DFT results

* cubic Fe5Ni4Ge4 (P-43m, No. 215): r²SCAN formation enthalpy -0.10 eV/atom
* rhombohedral FeBr3 (R-3, No. 148): r2SCAN+rVV10 mass density 4.52 g cm⁻³, energy relative to the most stable decomposition products -46 meV/atom, E_coh per atom 3.02 eV/atom; vs measured: density 4.5 g/cm³ (hexagonal), cohesive energy 2.64 eV per atom (heats of formation)
* triclinic ScCrF5 (P-1, No. 2): r2SCAN+U+rVV10 mass density 3.23 g cm⁻³, energy relative to the most stable decomposition products 34 meV/atom
* Hf3InN (Pm-3m): r2SCAN+rVV10 mass density 12.61 g cm⁻³, energy relative to the most stable decomposition products 165 meV/atom, E_coh per atom 6.34 eV/atom, density of states at the Fermi energy 0.57 per eV per atom
* WO3 (I4/mcm): r²SCAN ε_∞ (r2SCAN) 7.97; vs measured: WO3 (P21/c): electronic permittivity 5 (300 K)
* orthorhombic BeSiO3 (Aem2, No. 39): r²SCAN ε_∞ (r2SCAN) 2.54
* monoclinic CuZrCl6 (C2, No. 5): r2SCAN+rVV10 mass density 3.05 g cm⁻³, energy relative to the most stable decomposition products 15 meV/atom, E_coh per atom 3.88 eV/atom
* NiPd (P4/nmm): PBEsol mass density 10.87 g cm⁻³, density of states at the Fermi energy 1.51 per eV per atom
* monoclinic WRe3N4Cl8 (C2, No. 5): r2SCAN+U+rVV10 formation enthalpy -0.47 eV/atom
* TiTa2AsN (Cmcm): PBE formation enthalpy -0.85 eV/atom
* BaNiSb (P63/mmc): r2SCAN+rVV10 mass density 6.37 g cm⁻³, energy relative to the most stable decomposition products 124 meV/atom, E_coh per atom 4.01 eV/atom, density of states at the Fermi energy 0.84 per eV per atom
* LaRu2Si2 (I4/mmm): r²SCAN DOS asymmetry about the Fermi level (excess of states just below over just above) 3 %, smaller of the densities of states just below and just above the Fermi level 0.40 per eV per atom
* ScGe (Pm-3m): PBE calculated energy gap 0.00 eV
* orthorhombic MnOF (Pna21, No. 33): r2SCAN+U mass density 4.70 g cm⁻³, energy relative to the most stable decomposition products 63 meV/atom, density of states at the Fermi energy 0.01 per eV per atom
* CaLuNi8B2 (P6/mmm): r²SCAN total magnetic moment per atom 0.00 μB per atom
* monoclinic Li2MgZrO4 (P2/c, No. 13): r²SCAN volume per atom 10.0 A^3/atom
* Mn2O3 (Fdd2): r2SCAN+U calculated energy gap 0.96 eV; vs measured: Mn2O3 (ζ, perovskite, P-1): band gap 0.45 eV (direct)
* K2CaHfTe4 (P2/m): PBE formation enthalpy -1.14 eV/atom
* Rb2SrSnTe4 (I-42m): r2SCAN+rVV10 total magnetic moment per atom 0.00 μB per atom
* hexagonal CsMo3S6 (P-62m, No. 189): r2SCAN+rVV10 (remark: the magnetic order is undecided) total magnetic moment per atom 0.10 μB per atom
* monoclinic Fe2VO5 (C2/c, No. 15): r2SCAN+U formation enthalpy -1.94 eV/atom
* trigonal BeMoO4 (P3121, No. 152), temperature: 1200: PET-MAD, by classical dynamics at 300 K linear expansion coefficient α at 300 K from uMLIP molecular dynamics 23.3 ppm/°C
* cubic YPtAl (P213, No. 198): r²SCAN mass density 7.77 g cm⁻³, energy relative to the most stable decomposition products 178 meV/atom, E_coh per atom 5.53 eV/atom, density of states at the Fermi energy 0.55 per eV per atom
* orthorhombic Ba2Ti5O9 (Pmm2, No. 25): r2SCAN+U total magnetic moment per atom 0.00 μB per atom
* spinel Sn2GeN4: HSE06 calculated smallest direct gap 1.94 eV
* orthorhombic Cs3Co2O5 (P212121, No. 19): HSE06 formation enthalpy -1.30 eV/atom
* CdS2O7 (C2/c): r²SCAN formation enthalpy -1.40 eV/atom
* rhombohedral La2Pt (R-3m, No. 166): r²SCAN bulk modulus K 24 GPa
* Li2MnVO4 (Pc): r2SCAN+U total magnetic moment per atom 0.00 μB per atom
* tetragonal Cs2CdI4 (I-42d, No. 122): r2SCAN+rVV10 formation enthalpy -1.25 eV/atom
* rhombohedral Pt2AgCd7 (R-3m, No. 166): r²SCAN calculated energy gap 0.00 eV
* hexagonal OsAl3 (P63/mmc, No. 194): r²SCAN formation enthalpy -0.52 eV/atom